Simulation summary

compound, space group, case, theory, remark, result
RbCrSnSe4, Pm, "indium at the tin position, on 1 of 4 sublattice sites", r2SCAN, -, net spin magnetic moment per cell 11.01 Bohr magnetons; largest atomic spin magnetic moment 3.035 Bohr magnetons
Al (aluminum), -, "(001) thin film, ~12 Å thick, outermost Al replaced by Nb", LDA, -, electronic density of states near the Fermi level (within about 0.2 eV) 0.865 states/eV per atom
Zn4SiGe3O12, R3, -, PBEsol, -, formation enthalpy -1.72 eV/atom
TiCu2(010), Cmcm, 9.0 Å thin film, SCAN+rVV10, -, electronic density of states near the Fermi level (within about 0.4 eV) 0.605 states/eV per atom
TlSe-type In0.5Ga0.5Te, -, "antimony at the indium position, on 1 of 8 sublattice sites", r2SCAN, -, a-axis length 8.546 Å; lattice parameter c 6.731 Å; relative change in volume per atom -0.753 %
LuTeH, P-6m2, -, vdW-DF-cx, -, isotropic shear modulus μ (Hill approximation) 58.21 GPa; aggregate Young's modulus Y (VRH) 138.1 GPa; elastic stiffness coefficient c11 145.1 GPa; elastic stiffness coefficient c12 38.73 GPa; elastic stiffness coefficient c13 35.81 GPa; elastic stiffness coefficient c33 148.2 GPa
TiTaPt2Al4, Pmm2, "neutral tantalum-on-aluminum antisite (site 2 of 4), 32-atom cell, chemical potentials of the pure elements", PET-OMAD-S (machine-learned potential), -, E_form 0.22 eV
Ni5Al3(100), Pbam, 7.4 Å thin film, PBEsol, -, calculated E_g 0.00 eV
Mg2PtAg3, P2/m, -, HISS, -, electronic density of states near the Fermi level (within about 0.4 eV) 0.241 states/eV per atom
Cd3ZnSe2Te2, Pm, "neutral missing tellurium atom (next to 2 Cd and 2 Zn), 32-atom cell, chemical potentials of the pure elements", PBEsol, -, E_form 2.58 eV
Mg3AuAg2, -, "(101) thin film, around 9 Å thick, {310} surface in the parent cubic setting, substitutional Cd on the outermost Ag sites", TM, -, electronic density of states near the Fermi level (within about 0.2 eV) 0.406 states/eV per atom
ThFeH6, R-3m, "neutral Fe-on-Th antisite, 32-atom cell", HSE06, -, calculated widest band gap in the vicinity of the Fermi level 2.300 eV; calculated occupied-unoccupied gap 2.300 eV; net spin magnetic moment per cell 4 Bohr magnetons; largest atomic spin magnetic moment 3.508 Bohr magnetons
Sc7BCl12, R-3, "magnesium at the scandium position (next to 6 Cl), on 1 of 14 sublattice sites", HSE06, doubtful: it includes the strain energy of another functional's geometry, substitution energy 0.07 eV
YScN2(110), I41/amd, 9.9 Å thin film, LDA, -, VBM depth below vacuum 3.48 eV
Ca2MoN3, P-1, -, r2SCAN, -, atomic volume 15.1 Å^3/atom
A15 trichromium silicide, -, -, rev-vdW-DF2, -, electronic density of states near the Fermi level (within about 0.4 eV) 0.702 states/eV per atom
In6PAs5, R3, "neutral missing arsenic atom (site 3 of 3), 48-atom cell, chemical potentials of the pure elements", PET-OMat-S (machine-learned potential), -, E_form 2.23 eV
Cd2HgZnS4, P-4m2, "neutral zinc-on-mercury antisite, cell size N_atoms = 32", mTASK, -, calculated widest band gap in the vicinity of the Fermi level 2.307 eV; calculated occupied-unoccupied gap 2.307 eV
PbO2 (lead dioxide), Pnma, -, r2SCAN, -, a-axis length 8.087 Å; lattice parameter b 3.512 Å; lattice parameter c 5.633 Å
Ti3TaCoAl5, P4mm, "neutral Ta vacancy, 40-atom cell", PBEsol, -, average outward movement of the atoms coordinating the defect site -0.046 Å; largest displacement of a host atom 0.132 Å
RuIr, Cm, -, HSE06, -, electronic density of states near the Fermi level (within about 0.4 eV) 0.752 states/eV per atom
LaCoC2(010), Amm2, 11.3 Å thin film, LDA, -, WF 3.48 eV
In5AlP6, C2, "tin at the phosphorus position (site 3 of 3), on 1 of 18 sublattice sites", r2SCAN+SOC, doubtful: it includes the strain energy of another functional's geometry, substitution energy 2.23 eV
LiSc2BiO6, R3, "neutral copper interstitial, 40-atom cell, chemical potentials of the pure elements", r2SCAN, -, E_form 0.32 eV